First-principles data

| Compound | Space group | Case | Method | d_NN(O) in the bulk [Å] | net charge on the oxygen atom from Löwdin population analysis, in the bulk [e] | Hirshfeld-projected atomic moment of oxygen at a bulk site, away from the dislocation [μB] |
|---|---|---|---|---|---|---|
| hexagonal Co | No. 194 | interstitial oxygen at the basal-plane ⟨a⟩-type edge dislocation, b = 1/3⟨11-20⟩, line direction ⟨1-100⟩, slip plane (0001), one defect per 8.7 Å of dislocation line | RPBE | 1.93 | -0.89 | 0.18 |